According to PET-OMat-S (machine-learned potential), In4SbP3 (space group P-43m) has an E_f of -0.16 eV/atom.
According to rSCAN, a two-dimensional crystal of WMoTeS3 (remark: doubtful: it includes the strain energy of another functional's geometry) has an E_f of -0.69 eV/atom.
According to LDA, beta-NbNO (remark: doubtful: it includes the strain energy of another functional's geometry) has an E_f of -2.17 eV/atom.
According to SevenNet-l3i5 (machine-learned potential), a two-dimensional crystal of VCrP2Se8 (space group C2) (1 layer) (remark: doubtful: it includes the strain energy of another functional's geometry) has an E_f of -0.31 eV/atom.
Experiment gives MgF2 (P42/mnm) a formation enthalpy of -1123.4 kJ/mol (298 K). At the PBEsol level, rutile magnesium difluoride (space group P42/mnm) (remark: doubtful: it includes the strain energy of another functional's geometry) shows an E_f of -3.54 eV/atom.
According to PET-MAD-S 1.6 (machine-learned potential), rubidium hexafluorozirconate (space group P-3m1) has an E_f of -3.71 eV/atom.
At the PET-MAD-S 1.6 (machine-learned potential) level, Au3Bi (space group Pmmn) (remark: doubtful: it relaxed to a cell whose proportions differ from the given one's by over 8%) shows an E_f of 0.04 eV/atom.
At the r2SCAN level, Hf2Ti3CN4 (space group R-3m) shows an E_f of -1.79 eV/atom.
At the r2SCAN level, a two-dimensional crystal of titanium(III) bromide (space group R-3) (1 layer) (remark: doubtful: it includes the strain energy of another functional's geometry) shows an E_f of -1.56 eV/atom.
At the PBE level, ZnSnO2 (space group Cm) shows an E_f of -1.21 eV/atom.
According to SevenNet-l3i5 (machine-learned potential), ZrCuSiAs (space group P4/nmm) has an E_f of -0.61 eV/atom.
At the PET-MAD-S 1.6+D3(BJ) (machine-learned potential) level, W2MoS6 (space group Cm) shows an E_f of -1.03 eV/atom.
At the PBE level, YLuO3 (space group R3c) (remark: doubtful: it includes the strain energy of another functional's geometry) shows an E_f of -3.52 eV/atom.
At the r2SCAN+rVV10 level, a two-dimensional crystal of rhombohedral bismuth triselenide (1 layer) (remark: doubtful: it includes the strain energy of another functional's geometry) shows an E_f of -0.38 eV/atom.
According to LAK, Sr4HfZrTi2O12 (space group I4/mmm) (remark: doubtful: it includes the strain energy of another functional's geometry) has an E_f of -3.58 eV/atom.
At the PET-OMAD-S (machine-learned potential) level, a sheet of In2Ga2SeS3 shows an E_f of -0.53 eV/atom.
At the PBEsol level, Pd3Ni5 (space group Pm) shows an E_f of 0.10 eV/atom.
At the PBE+D3 level, thortveitite-type Mg2As2O7 (space group C2/m) (remark: doubtful: it includes the strain energy of another functional's geometry) shows an E_f of -1.73 eV/atom.
At the LDA level, a two-dimensional crystal of CdNiTiTe4 (space group R3m) (1 layer) shows an E_f of -0.21 eV/atom.
At the r2SCAN level, Ba2BiPbO6 (space group C2/m) shows an E_f of -2.00 eV/atom.
According to rev-vdW-DF2, MoSi3C4 (space group P3m1) (remark: doubtful: it includes the strain energy of another functional's geometry) has an E_f of 0.02 eV/atom.
When Y2O3 (cubic, Ia-3) is measured, the formation enthalpy is -1905 kJ/mol, or -3.949 eV/atom (298 K). At the RPBE level, A-type yttrium(III) oxide (space group P-3m1) shows an E_f of -3.42 eV/atom.
According to WC, CdZnO2 (space group P3m1) (remark: doubtful: it includes the strain energy of another functional's geometry) has an E_f of -1.16 eV/atom.
Experimentally, PbWO4 (I41/a) has a formation enthalpy of -1121 kJ/mol (298 K). At the PBE level, scheelite-type lead(II) tungstate (space group I41/a) shows an E_f of -1.94 eV/atom.
According to PBE, a two-dimensional crystal of HfSnS2SeTe has an E_f of -0.77 eV/atom.
According to RPBE+D3, a two-dimensional crystal of arsenic(III) telluride (remark: doubtful: it includes the strain energy of another functional's geometry) has an E_f of 0.16 eV/atom.
At the PBEsol level, Hf2Ti5N7 (space group C2/m) shows an E_f of -1.89 eV/atom.
According to PBEsol, SrSnO2 (space group P21/c) has an E_f of -2.12 eV/atom.
At the PBE level, Sb2STe2 (space group P21/m) shows an E_f of -0.14 eV/atom.
Experiment gives HfSiO4 (I41/amd) a formation enthalpy of -2050.6 kJ/mol (hafnon (zircon structure), 298 K, drop solution calorimetry). At the r2SCAN+rVV10 level, hafnon (hafnium(IV) silicate) (remark: doubtful: it includes the strain energy of another functional's geometry) shows an E_f of -3.58 eV/atom.
At the PET-OMAD-S (machine-learned potential) level, LiZnPTeSe3 (space group P1) shows an E_f of -0.41 eV/atom.
At the optB86b-vdW level, Sn5SiGe6 (space group P3m1) (remark: doubtful: it includes the strain energy of another functional's geometry) shows an E_f of 0.06 eV/atom.